{"formula": "Cu2MoNi3Pd2", "sg": "#25", "case": "m/n superlattice, m = 1, n = 1", "xc": "BLYP", "remark": "doubtful: it includes the strain energy of another functional's geometry", "E_f [eV/atom]": 0.1}